DFT results

Ti10Ge3Si3 (Amm2), neutral antisite Ge on the Ti sublattice (Ge_Ti) (next to 3 Ge, 3 Si and 2 Ti), supercell size: 32 atoms, reference: pure elements
functional: PET-MAD-S 1.6 (machine-learned potential)
E_f: 2.2 eV

In2Al3Sb5 (I-4m2), (100) surface, 8.9 Å film
functional: DFT-r2SCAN
IP: 4.9 eV

(010) Zn3STe2 surface (Imm2), 12.4 Å thick film
functional: SevenNet-0+D3(BJ) (machine-learned potential)
surface energy σ: 0.4 J/m2

Pd3AgZn (C2/m), Au replacing Ag (Au_Ag), 1 in every 6 substituted
functional: DFT-r2SCAN
density of electronic states g(E) within roughly 0.4 eV on either side of the Fermi level: 0.396 states/eV per atom

Nb2FeNiSn2 (I-42d)
functional: MACE-MPA-0 (machine-learned potential)
E_f: -0.2 eV per atom

CaTaNi6 (P4/mmm)
functional: DFT-PBEsol
volume: 13 Å³ per atom

Ti3GeO8 (Cmmm), neutral O vacancy (V_O) (site 3 of 3), 24-atom supercell
functional: HISS
computed width of the largest electronic gap close to EF: 2.978 eV
computed HOMO-LUMO gap: 2.978 eV

BiSb5Se9 (P31m)
functional: HSE06+D3
volume: 28 Å³ per atom